CsSbTe in P21/m / GGA-PBEsol / total magnetic moment per atom: 0.00 Bohr magnetons per atom